low quartz (SiO₂), gold-on-silicon substitution, charge +1, spin 1, about C1 symmetry, nucleus: O with 2 Si at 1.60 to 1.63 Å, 4.17 Å from the atom with the most spin
functional: PBEsol on HSE06 geometries
isotropic ¹⁷O hyperfine coupling a: -0.43 MHz
axial ¹⁷O hyperfine coupling b (A∥ = a + 2b): -4.71 MHz
quadrupole coupling eQVzz/h of ¹⁷O: -4.41 MHz
net spin on the atom (in its Voronoi cell): 0.057 electrons

monoclinic indium gallium zinc oxide InGaZnO₄ in P2/m, no. 10, zinc vacancy adjacent to a silicon-on-gallium substitution, Ga and Zn ordered in rows, charge 0, spin 1/2, about C1 symmetry, nucleus: O with 1 Ga at 1.89 Å and 1 Zn at 1.99 Å, with the most spin
functional: r²SCAN on HSE06 geometries
remark: this charge is never the stable one; in a test radical the isotropic part was over 25% off the all-electron value
isotropic ¹⁷O hyperfine coupling a: -92.7 MHz
axial ¹⁷O hyperfine coupling b (A∥ = a + 2b): -115 MHz

wurtzite ZnO, zinc vacancy adjacent to a silicon-on-zinc substitution, charge +1, spin 1/2, about C1 symmetry, nucleus: O with 4 Zn at 1.96 to 1.99 Å, 3.01 Å from the atom with the most spin
functional: DFT-HSE06
isotropic ¹⁷O hyperfine coupling a: -4.46 MHz
axial ¹⁷O hyperfine coupling b (A∥ = a + 2b): -5.81 MHz
quadrupole coupling eQVzz/h of ¹⁷O: -0.58 MHz
field-gradient asymmetry η: 0.54
net spin on the atom (in its Voronoi cell): 0.031 electrons
net s spin on the atom (in its PAW sphere): 0.001 electrons

monoclinic HfO₂ in P2₁/c, no. 14, gold-on-hafnium substitution, charge -2, spin 1/2, about C1 symmetry, nucleus: O with 3 Hf at 2.08 to 2.22 Å and 1 Au at 2.09 Å, 2.09 Å from the atom with the most spin
functional: r²SCAN on HSE06 geometries
remark: in a test radical the isotropic part was over 25% off the all-electron value
isotropic ¹⁷O hyperfine coupling a: -50.3 MHz
axial ¹⁷O hyperfine coupling b (A∥ = a + 2b): -12.8 MHz

monoclinic ordered Hf₀.₅Zr₀.₅O₂ in Pc, no. 7, antimony-on-hafnium substitution, polar orthorhombic phase, Hf and Zr in alternate (001) planes, charge -2, spin 1/2, about C1 symmetry, nucleus: O with 2 Zr at 2.00 to 2.23 Å and 1 Hf at 2.11 Å, 2.23 Å from the atom with the most spin
functional: DD-PBE0 on HSE06 geometries
remark: this charge is never the stable one; a lower, rearranged state exists
isotropic ¹⁷O hyperfine coupling a: -11.8 MHz
axial ¹⁷O hyperfine coupling b (A∥ = a + 2b): -3.65 MHz
quadrupole coupling eQVzz/h of ¹⁷O: 1.64 MHz
net spin on the atom (in its Voronoi cell): 0.059 electrons

α-Al₂O₃, oxygen vacancy adjacent to the oxygen vacancy, charge +1, spin 1/2, about Ci symmetry, nucleus: O with 4 Al at 1.84 to 1.98 Å, 1.84 Å from the atom with the most spin, mean of 2 alike
functional: DFT-HSE06
isotropic ¹⁷O hyperfine coupling a: -8.44 MHz
axial ¹⁷O hyperfine coupling b (A∥ = a + 2b): -2.01 MHz
quadrupole coupling eQVzz/h of ¹⁷O: 2.14 MHz
field-gradient asymmetry η: 0.67
net spin on the atom (in its Voronoi cell): 0.015 electrons
net s spin on the atom (in its PAW sphere): 0.001 electrons